Computed values

| Compound | Case | Theory | Remark | log k (base 10, k in s⁻¹) for the surface reaction from the adsorbed state at 400 °C |
|---|---|---|---|---|
| amorphous HfO2 surface with 6.7 F atoms per nm² | reaction MoO2Cl2 → MoO2Cl* + Cl* at a full inhibitor layer of butanethiol (bound by BuSH + F* → C4H9S* + HF; 4.2 per nm²), 1.19 nm² cell, gas at 10 Pa | transition-state theory on optB88-vdW//r²SCAN+rVV10 | not checked against measurements; from a constrained structure, not a true saddle; one patch of a glass that a learned potential made; the slab has a lower form; with estimated vibrations | 2.9 |